We ran r2SCAN+rVV10 on an unsupported 6-cation-layer (001) slab cleaved from ferroelectric o-ZrO2 (Pca21) (ε_biaxial = +1.5%, bare slab, polar axis ∥ [001], +/− faces defined by as-cut P) (remark: not checked against measurements; the film left that phase as it relaxed, and what it became depends on the search) and found that its average M–O_3c bond length on the negative polar face is 2.06 angstrom and its mean net atomic charge from Bader analysis for oxygen bonded to 3 cations on the face at the negative end of the polarisation is -1.29 e.

We ran r2SCAN+rVV10 on a t-HfO2 (112) slab in vacuum (P42/nmc, 8 cation layers) ((a, b, c) = (3.6, 3.6, 5.2) Å for indexing, 2:1 F-for-O exchange on both faces, 3 O replaced per face per 36 Å² cell) (remark: not checked against measurements; it may have no barrier to the lower form; only metastable) and found that its mean bond distance from O to its 3 nearest-neighbor cations at the surface where the vacuum level is higher is 2.05 angstrom and its average net Bader charge of O with 3 cation neighbors at the face with the higher E_vac is -1.29 e.

When a free-standing (001) film of 6 cation layers cut from polar orthorhombic (Pca21) Hf0.5Zr0.5O2 (polar axis c, Hf and Zr in alternate planes, with 1 HCl taken up on each face per 26 Å² cell, faces named by its polarization as cut) is calculated with r2SCAN+rVV10 (remark: not checked against measurements; the film left that phase as it relaxed, and what it became depends on the search), the average M–O_3c bond length on the negative polar face is 2.06 angstrom and the mean net atomic charge from Bader analysis for oxygen bonded to 3 cations on the face at the negative end of the polarisation is -1.28 e.